bare Rh(111), reaction MoO2Cl2 → MoO2Cl* + Cl* at a full inhibitor layer of butanethiol (bound by BuSH → C4H9S* + ½ H2; 7.0 per nm²), less one molecule per cell,, 0.99 nm² cell by optB88-vdW//r2SCAN+rVV10 (remark: not checked against measurements; its electronic state is in doubt; r2SCAN+rVV10's magnetism here may be an artefact; the reference layer relaxed to a lower form) => transition-state energy referenced to the reactants at infinite separation 1.19 eV, transition-state energy relative to the adsorbed state 2.00 eV, adsorbed-product state energy with respect to the isolated reactants 1.19 eV
bare Cu(111) surface, reaction Hf(NMe2)4 → Hf(NMe2)3* + NMe2* (Hf(NMe2)4 = tetrakis(dimethylamido)hafnium) at a full inhibitor layer of 1,3-diisopropylimidazol-2-ylidene (bound by IiPr → IiPr*; 1.3 per nm²), at a gas pressure of 10 Pa, in a 1.48 nm² simulation cell by transition-state theory on r2SCAN+rVV10 (remark: not checked against measurements; an unconfirmed saddle; the inhibitors move aside, over an unknown barrier; the product can fall back, so it assumes a further step that takes 1 s; with estimated vibrations) => log10(r_net / s⁻¹) per site at 150 °C, competing reactions neglected -26.8, log10(r_net / s⁻¹) per site at 250 °C, competing reactions neglected -25.2, log10(r_net / s⁻¹) per site at 350 °C, competing reactions neglected -24.1
unpassivated a-Al2O3 slab without adsorbates, reaction Ru(tmm)(CO)3 → Ru(tmm)(CO)2* + CO (Ru(tmm)(CO)3 = tricarbonyl(trimethylenemethane)ruthenium) at a full inhibitor layer of aniline (bound by aniline → C6H6N* + H*; 2.7 per nm²), less one molecule per cell,, supercell area of 1.11 nm² by optB88-vdW//r2SCAN+rVV10 (remark: not checked against measurements; one patch of a glass that a learned potential made) => adsorbed-product state energy with respect to the isolated reactants 0.72 eV, ΔEr for non-interacting reactants going to non-interacting products 0.54 eV
amorphous HfO2 surface of 6.7 OH/nm² carrying the O-MoO2Br* product of the MoO2Br2 step O-H* + MoO2Br2 → O-MoO2Br* + HBr, reaction MoO2Br* + H2 → MoHOBr(OH)*, supercell area of 1.19 nm² by rev-vdW-DF2//r2SCAN+rVV10 (remark: not checked against measurements; one patch of a glass that a learned potential made) => transition-state energy relative to the adsorbed state 1.46 eV, transition-state energy referenced to the reactants at infinite separation 1.35 eV, adsorbed-product state energy with respect to the isolated reactants 0.55 eV
clean TiN(100) surface, Mo(CO)6 adsorbed on a full inhibitor layer of pyridine (bound by pyridine → C5H4N* + ½ H2; 4.5 per nm²), supercell area of 1.78 nm² by optB88-vdW//r2SCAN+rVV10 (remark: not checked against measurements; its electronic state is in doubt) => ΔE_ads for the molecularly adsorbed state (negative = stable) -0.59 eV
bare Ru(0001) surface, reaction Ru(tmm)(CO)3 → Ru(tmm)(CO)2* + CO* (Ru(tmm)(CO)3 = tricarbonyl(trimethylenemethane)ruthenium) at a full inhibitor layer of diethyl disulfide (bound by Et2S2 → 2 C2H5S*; 2.5 per nm²), less one molecule per cell,, at a gas pressure of 10 Pa, in a 1.57 nm² simulation cell by transition-state theory on r2SCAN+rVV10 (remark: not checked against measurements; from a constrained structure, not a true saddle; the inhibitors move aside, over an unknown barrier; with estimated vibrations) => log10(r_net / s⁻¹) per site at 150 °C, competing reactions neglected 4.2, log10(r_net / s⁻¹) per site at 250 °C, competing reactions neglected 4.2, log10(r_net / s⁻¹) per site at 350 °C, competing reactions neglected 4.1
bare W(110), reaction MoF6 → MoF5* + F* at a full inhibitor layer of aniline (bound by aniline → C6H6N* + ½ H2; 2.7 per nm²), less one molecule per cell,, 1.48 nm² cell, gas at 10 Pa by transition-state theory on r2SCAN+rVV10 (remark: not checked against measurements; an unconfirmed saddle; with estimated vibrations) => Arrhenius activation energy of the reaction from the adsorbed state at 400 °C 0.13 eV, log10 of the pre-exponential factor for the reaction from the adsorbed state in s⁻¹ at 400 °C 13.2, log10 of the forward rate constant from the adsorbed state (s⁻¹) at 400 °C 12.2, log10 of the reverse rate constant in s⁻¹ at 400 °C 12.1, log10 of forward reaction events per site per second at 400 °C, disregarding the reverse reaction 4.1
a-SiO2 (4.1 OH/nm²), reaction O-[C3H9Si]* + GaCl3 → O-GaCl2* + [C3H9Si]Cl at a full inhibitor layer of (dimethylamino)trimethylsilane (bound by SiMe3(NMe2) + H* → SiC3H9* + C2H7N; 2.8 per nm²), supercell area of 1.45 nm² by rev-vdW-DF2//r2SCAN+rVV10 (remark: not checked against measurements; one patch of a glass that a learned potential made; the slab has a lower form) => transition-state energy referenced to the reactants at infinite separation 1.03 eV, transition-state energy relative to the adsorbed state 1.57 eV, adsorbed-product state energy with respect to the isolated reactants 0.15 eV, ΔEr for non-interacting reactants going to non-interacting products 0.09 eV
(2×1)-reconstructed Si(100) with each dimer capped by one OH and one H (OH groups all on the same side of the row), reaction Si-H* + Ru(dmbd)(CO)3 → Si-Ru(CO)3(dmbd·H)* (Ru(dmbd)(CO)3 = tricarbonyl(2,3-dimethylbutadiene)ruthenium), at a gas pressure of 10 Pa, in a 1.18 nm² simulation cell by transition-state theory on optB88-vdW//r2SCAN+rVV10 (remark: r2SCAN+rVV10 missed its lab check on sticking probabilities; the product can fall back, so it assumes a further step that takes 1 s; the saddle may be that of another motion; with estimated vibrations) => log10(r_net / s⁻¹) per site at 150 °C, competing reactions neglected -10.4, log10(r_net / s⁻¹) per site at 250 °C, competing reactions neglected -11.4, log10(r_net / s⁻¹) per site at 350 °C, competing reactions neglected -12.0, log10(r_net / s⁻¹) per site at 450 °C, competing reactions neglected -12.4
bare Mo(110) surface, reaction C8H10N* + H2 → PhNMe2 + H* at a full inhibitor layer of N,N-dimethylaniline (bound by PhNMe2 → C8H10N* + ½ H2; 2.0 per nm²), at a gas pressure of 10 Pa, in a 1.54 nm² simulation cell by transition-state theory on r2SCAN+rVV10 (remark: this method missed its lab check on layers' densities and losses) => log10(k_des/s⁻¹) of the gaseous product at 250 °C -7.1, log10 of the reactive sticking coefficient at 250 °C -19.4
bare Ta(110) surface, full inhibitor layer of aniline (bound by aniline → C6H6N* + ½ H2), 2.4 molecules per nm² in a 1.23 nm² surface cell by RPBE//r2SCAN+rVV10 (remark: r2SCAN+rVV10 missed its lab check on layers' densities and losses) => mean reaction energy per molecule -1.18 eV
a-InGaZnO4 (6.9 OH/nm²), reaction O-H* + Hf(MeCp)2Me(OMe) → O-Hf(MeCp)2(OMe)* + CH4 (Hf(MeCp)2Me(OMe) = methoxo(methyl)bis(methylcyclopentadienyl)hafnium), supercell area of 1.16 nm² by HSE06-D3(BJ)//r2SCAN+rVV10 (remark: not checked against measurements; one patch of a glass that a learned potential made; the slab has a lower form) => adsorbed-product state energy with respect to the isolated reactants -2.46 eV, ΔEr for non-interacting reactants going to non-interacting products -2.41 eV, ΔE_des (gaseous product) 0.05 eV
amorphous Si3N4 with 4.3 NH2 and 4.3 NH per nm², reaction [C6H12BO2]* + Ru(tmm)(CO)3 → [C6H12BO2]Ru(tmm)(CO)2* + CO (Ru(tmm)(CO)3 = tricarbonyl(trimethylenemethane)ruthenium) at a full inhibitor layer of pinacolborane (bound by HBpin + H* → BC6H12O2* + H2; 1.7 per nm²), less one molecule per cell,, 1.16 nm² cell, gas at 10 Pa by transition-state theory on optB88-vdW//r2SCAN+rVV10 (remark: not checked against measurements; its edge-sharing tetrahedra may be unusually reactive; one patch of a glass that a learned potential made; the slab has a lower form; with estimated vibrations) => log10(r_net / s⁻¹) per site at 150 °C, competing reactions neglected -13.0, log10(r_net / s⁻¹) per site at 250 °C, competing reactions neglected -10.5, log10(r_net / s⁻¹) per site at 350 °C, competing reactions neglected -8.8
amorphous Si2N2O substrate exposing 1.7 NH2, 3.4 OH and 3.4 NH sites per square nanometer, bis(cyclopentadienyl)ruthenium adsorbed, at a gas pressure of 10 Pa, in a 1.18 nm² simulation cell by transition-state theory on r2SCAN+rVV10 (remark: not checked against measurements; one patch of a glass that a learned potential made; the slab has a lower form) => log10 θeq of the intact molecule at 250 °C, neglecting reactions -5.7
wurtzite CoO(0001) with 5.7 bridging OH per nm² (a model of cobalt's native oxide), reaction [C4H9S]* + Ru(tmm)(CO)3 → [C4H9S]Ru(tmm)(CO)2* + CO (Ru(tmm)(CO)3 = tricarbonyl(trimethylenemethane)ruthenium) at a full inhibitor layer of butanethiol (bound by BuSH + OH* → C4H9S* + H2O; 5.7 per nm²), less one molecule per cell,, 1.40 nm² cell, gas at 10 Pa by transition-state theory on optB88-vdW//r2SCAN+rVV10 (remark: not checked against measurements; from a constrained structure, not a true saddle; the final products' energy is unknown; this method nearly closes the oxide's gap; with estimated vibrations) => log10(r_net / s⁻¹) per site at 150 °C, competing reactions neglected -45.0, log10(r_net / s⁻¹) per site at 250 °C, competing reactions neglected -36.5, log10(r_net / s⁻¹) per site at 350 °C, competing reactions neglected -30.7
a-Ta2O5:OH (4.7 per nm²) with O-Ru(dmpd)* from the O-H* + Ru(dmpd)2 → O-Ru(dmpd)* + Hdmpd step, reaction Ru(dmpd)* + H2 → RuH* + Hdmpd, supercell area of 1.27 nm² by ωB97M-V//r2SCAN+rVV10 (remark: not checked against measurements; one patch of a glass that a learned potential made; the precursor's own reaction is doubtful; the reference surface relaxed to a lower form; the saddle covers only part of the step; the slab has a lower form) => transition-state energy relative to the adsorbed state 0.30 eV, transition-state energy referenced to the reactants at infinite separation -0.19 eV